DFT results

Calculations on Ti₂Ni₂Cu₂InAl [P4̄m2] with GGA-PBEsol yield a volume of 13.5 A^3/atom.
With r2SCAN+D3(BJ), we obtain for VReS₃Te [P3m1] (same cell size and shape as MoReS₃Te) a mean density of states in a window of roughly ±0.2 eV centred on EF of 0.520 states/eV per atom, a spin polarization around the Fermi energy of -33.10 % and a largest local magnetic moment (spin contribution) of 0.842 μ_B.
Calculations on MgGeN₂ [I4̄2d] with vdW-DF yield a mh* (harmonic average over directions) of 0.507 m0.
Calculations on Nb₃Ru₆In₂Ga [Immm] with r2SCAN+SOC yield a formation enthalpy of -0.44 eV per atom.
Measurements on FeSi (P213) find a formation enthalpy of -78.659 kJ/mol (298 K). With optB88-vdW, we obtain for CsCl-type FeSi a formation enthalpy of -0.33 eV per atom.
Calculations on ZrAl₂Ga [I4/mmm] with r2SCAN+D3(BJ)-ATM yield a volume of 17.2 A^3/atom.
Calculations on MgAgGaSe₃ [Cm] with PET-MAD-S 1.6 (machine-learned potential) yield a VRH shear modulus G of 17.34 GPa, an aggregate Young's modulus Y (VRH) of 46.66 GPa, a Poisson's ratio νH in the Hill approximation of 0.346, a polycrystalline P-wave velocity of 3.922 km s⁻¹, a polycrystalline shear wave velocity of 1.905 km s⁻¹ and a Debye temperature from elastic constants of 216.8 K.
With HSE, we obtain for Na₃WO₃F₃ [R3] a calculated minimum direct band gap of 6.450 eV, a VRH shear modulus G of 25.80 GPa, an aggregate Young's modulus Y (VRH) of 65.49 GPa, a c11 of 89.47 GPa, a c12 of 34.93 GPa and a c13 of 27.74 GPa.
With HSE, we obtain for B₂Al₄Sb₅As [P3m1] a c13 of 34.34 GPa, a c33 of 160.6 GPa, a c44 of 36.14 GPa, a Poisson's ratio νH in the Hill approximation of 0.241, a HV (empirical estimate) of 6.407 GPa and a polycrystalline P-wave velocity of 5.191 km s⁻¹.
With TASK, we obtain for MgHgS₂ [Pmc2₁] a mh* (harmonic average over directions) of 0.765 m0.
With GGA-PBEsol, we obtain for TaNbAsP [Pmm2] (-3% biaxial strain in the (001) plane) a mean density of states in a window of roughly ±0.2 eV centred on EF of 0.146 states/eV per atom, a strain energy per atom of 35.29 meV per atom and a mean in-plane stress (negative in compression) of -11.45 GPa.
Calculations on GeSi₆C [P3m1] ((0001) biaxial strain, ε = +0.5%) with WC yield a mean density of states in a window of roughly ±0.2 eV centred on EF of 0.099 states/eV per atom.
Calculations on Zr₂PtSi₂ [P4/mbm] with HSE yield a mean density of states in a window of roughly ±0.2 eV centred on EF of 0.356 states/eV per atom.
Calculations on LiZnN [F4̄3m] (+0.5% strain applied along the [111] axis) with SCAN yield a strain energy per atom of 0.132 meV per atom and an axial stress under uniaxial loading (tensile positive) of 0.979 GPa.
Calculations on B₄PNSb₂ [R3m] with DFT-LDA yield a volume of 13.2 A^3/atom.
Calculations on Ba₂ZnO₃ [Cmc2₁] with TASK yield an average electron effective mass of 0.51 m0.